Computed values

[r2SCAN+rVV10] C13H11NSSe (space group P-1): electron effective mass m* = 8.60 m_0
[r²SCAN] Li5Br4Cl (space group P3m1): electron effective mass m* = 0.63 m_0
[r2SCAN+rVV10] C26H38Cl2N2O4Ru2 (space group P-1): electron effective mass m* = 6.10 m_0
[r²SCAN] BaMnAsF (space group P4/nmm): electron effective mass m* = 2.80 m_0
[r2SCAN+U] CrTi6O12 (space group P-1): electron effective mass m* = 11.00 m_0
[r²SCAN] Ca(OH)2 (space group C2/c): electron effective mass m* = 0.50 m_0
[r2SCAN+rVV10] Sr2MgBiSb (space group Cmc21): electron effective mass m* = 0.31 m_0
[r2SCAN+rVV10] Ca2GeBr6 (space group P-31m): electron effective mass m* = 1.50 m_0
[r2SCAN+rVV10] Sr4BiPO (space group I4mm): electron effective mass m* = 0.30 m_0
[r2SCAN+rVV10] Eu(SH)Br (space group P6_3mc): electron effective mass m* = 0.68 m_0
[r2SCAN+U] Cu5Mn2O2(PO4)4 (space group C2): electron effective mass m* = 12.00 m_0
[r2SCAN+rVV10] Sr3SiH2 (space group Cmcm): electron effective mass m* = 0.28 m_0